Computed values

According to rev-vdW-DF2, an ordered monolayer of the thiol C12H23F3S (R-SH → RS* + ½ H2, R = 12,12,12-trifluorododecyl) on unmodified copper (100) (3.16 molecules per nm², 1 per cell) (remark: not checked against measurements) has a bare-substrate work function of 4.81 eV.